Computed values

At the RPBE level, a Ga dangling bond back-bonded to three N atoms near the interface of SiO₂ on the polar faces of GaN (0.7 Å into the GaN from interface 1, the Ga face, (0001), of GaN against SiO2, total charge 0, reaction: among the atoms of Ga-H + NH3, a step that breaks Ga-H and N-H and forms Ga-N and H-H) (remark: one path at one site in one model; not checked against measurements) shows a reaction energy, ΔE of 1.18 eV.

At the DFT (r2SCAN) level, Nb hopping between interstitial positions in WN (tungsten mononitride) in Pm-3m shows a Bader charge on Nb at the saddle point of 1.55 e, a m_Nb at the TS of 0 Bohr magnetons, a V_rel (saddle point) of 18.1 Å³ and a closest Nb-N contact in the saddle-point configuration of 2.04 Å.

According to ωB97X-D3(BJ), the transition state of the gas-phase ligand exchange MoH2(EtCp)2 + Al(CH3)3 → MoH(EtCp)2(CH3) + AlH(CH3)2 (along the singlet reaction coordinate) has a length of the breaking Mo–H bond of 2.59 Å, a bond order (Mayer) of the Mo–H bond undergoing cleavage of 0.22, a length of the breaking Al–C bond of 2.06 Å, a bond order (Mayer) of the Al–C bond undergoing cleavage of 0.80, an incipient Mo–C bond distance of 2.95 Å and a Mo–C Mayer bond order (forming bond) of 0.24.

At the DFT (r2SCAN) level, an O atom (bonded to 2 In and 2 Zn; 3.49 Å from the defect) at an O vacancy holding one H (charge -1; as H on metal; the missing O was bonded to 4 In; nearest metals In at 1.8 Å, In at 1.9 Å, In at 2.1 Å, In at 2.8 Å and Ga at 3.7 Å) in amorphous In-Ga-Zn-O (In:Ga:Zn = 5:1:3) (remark: such values missed their lab check; a learned potential made the glass; it may ionize in a larger cell; metals trap two of the electrons, and in HSE06 such forms are almost never as stable as charge +1) shows a C_Q(¹⁷O) of -1.30 MHz and an electric-field-gradient (EFG) asymmetry η of 0.34.